{"compound": "AlGaAs (Al content 43.75%)/AlAsP (P content 12.5%) interface (substrate: GaAs(001))", "method": "HSE06+SOC", "electron barrier from the first layer into the second layer [eV]": -0.326, "hole barrier from the first layer into the second layer [eV]": 0.384, "calculated Eg(first layer) [eV]": 1.916, "calculated Eg(second layer) [eV]": 1.974}
{"compound": "ZnSSe (Se content 68.75%)/Ge interface (substrate: Ge(110))", "method": "HSE06+SOC", "remark": "this method failed a lab check: barrier for electrons", "electron barrier from the first layer into the second layer [eV]": -0.016}
{"compound": "InGaP (In content 56.25%)/AlGaAs (Al content 56.25%) interface (substrate: AlP₀.₆₂₅Sb₀.₃₇₅(001))", "method": "HSE06+SOC", "electron barrier from the first layer into the second layer [eV]": 0.267, "hole barrier from the first layer into the second layer [eV]": -0.157, "calculated Eg(first layer) [eV]": 1.737, "calculated Eg(second layer) [eV]": 1.847}
{"compound": "AlGaN (Al content 18.75%)/InAlN (In content 12.5%) interface (substrate: AlN(0001))", "method": "HSE06+SOC", "electron barrier from the first layer into the second layer [eV]": 0.365, "calculated Eg(first layer) [eV]": 3.693, "calculated Eg(second layer) [eV]": 4.462}
{"compound": "CdSeTe (Te content 93.75%)/CdMgTe (Cd content 56.25%) interface (substrate: CdTe(001))", "method": "HSE06+SOC", "electron barrier from the first layer into the second layer [eV]": 0.479, "hole barrier from the first layer into the second layer [eV]": 0.263, "calculated Eg(first layer) [eV]": 1.199, "calculated Eg(second layer) [eV]": 1.941}
{"compound": "AlAsP (P content 25%)/AlGaAs (Al content 6.25%) interface (substrate: GaAs(001))", "method": "HSE06+SOC", "electron barrier from the first layer into the second layer [eV]": 0.065, "hole barrier from the first layer into the second layer [eV]": -0.632, "calculated Eg(first layer) [eV]": 1.941, "calculated Eg(second layer) [eV]": 1.373}
{"compound": "SiGe (Ge content 37.5%)/Si₀.₇₈₁₂₅Ge₀.₀₉₃₇₅Sn₀.₁₂₅ interface (substrate: Si₀.₂₅Ge₀.₇₅(001))", "method": "HSE06+SOC", "electron barrier from the first layer into the second layer [eV]": 0.041, "hole barrier from the first layer into the second layer [eV]": 0.025, "calculated Eg(first layer) [eV]": 0.765, "calculated Eg(second layer) [eV]": 0.832}
{"compound": "Ba₀.₅Sr₀.₅Sn₀.₂₅Ti₀.₇₅O₃/PbTiO₃ interface (substrate: PbTiO₃(001))", "method": "a dielectric-dependent hybrid+SOC", "remark": "this method failed a lab check: barrier for electrons", "electron barrier from the first layer into the second layer [eV]": -0.086}